First-principles data

When Ti5MoAl2C4 in P3m1 is calculated with SevenNet-l3i5 (machine-learned potential) (remark: without LO-TO splitting), the highest zone-center phonon is 693 cm-1. We ran DFT-LDA on Li2H4O2BrI in Pmm2, orthorhombic (remark: without LO-TO splitting) and found that its highest zone-center phonon is 3306 cm-1. When Sc2RuMg intermetallic in P4/mmm, tetragonal (at 1.5 GPa) is calculated with AM05 (remark: without LO-TO splitting), the highest zone-center phonon is 289 cm-1. When AlB2-type ZrB2 (-2.4% uniaxial strain along [1-100]) is calculated with SevenNet-l3i5 (machine-learned potential) (remark: without LO-TO splitting), the highest zone-center phonon is 797 cm-1. When the mercury zinc tin antimonide HgZnSn2Sb4 in I-4, tetragonal (+3% shear strain between [110] and [001]) is calculated with PET-OMat-S (machine-learned potential) (remark: without LO-TO splitting), the highest zone-center phonon is 175 cm-1. When full-Heusler VRu2Si (at 5 GPa) is calculated with GGA-PBEsol (remark: not the ground state; without LO-TO splitting), the highest zone-center phonon is 314 cm-1. When Zr4PtCu in Cmmm is calculated with MACE-MPA-0 (machine-learned potential) (remark: without LO-TO splitting), the highest zone-center phonon is 207 cm-1. When YbPdLi4 intermetallic in F-43m, cubic is calculated with GGA-PBEsol (remark: without LO-TO splitting), the highest zone-center phonon is 570 cm-1. We ran PET-MAD-S 1.6 (machine-learned potential) on the titanium sulfide TiS2 in P4_2/mnm, tetragonal (remark: without LO-TO splitting) and found that its highest zone-center phonon is 400 cm-1. We ran r²SCAN+D3(BJ)-ATM on the magnesium cadmium sulfide MgCd2S3 in P-3m1, trigonal (remark: without LO-TO splitting) and found that its highest zone-center phonon is 328 cm-1. We ran r²SCAN on the yttrium gold germanide YAu2Ge2 in I4/mmm, tetragonal (remark: without LO-TO splitting) and found that its highest zone-center phonon is 285 cm-1. We ran DFT-LDA on the iridium germanide IrGe2 in Fm-3m, cubic (remark: without LO-TO splitting) and found that its highest zone-center phonon is 190 cm-1.